Calculated properties

α-cristobalite SiO2(101) surface with a single-silanol density of 4.9 nm⁻², reaction O-Sb(OEt)2* + H → O-Sb(OEt)(OCHMe)* + H2 (hydrogen abstraction by a radical; following O-H* + Sb(OEt)3 → O-Sb(OEt)2* + EtOH; the grafted Sb is bonded to one O of the surface), lateral cell area of 1.63 nm²
functional: ωB97M-V//r²SCAN+rVV10
remark: not checked against measurements
adsorption energy before reaction (negative if bound): 0.14 eV
energy of reaction between isolated reactants and isolated products: -0.29 eV
energy of the adsorbed products relative to the separated reactants, before desorption: -0.35 eV
energy cost of desorbing the gaseous product from the surface: 0.06 eV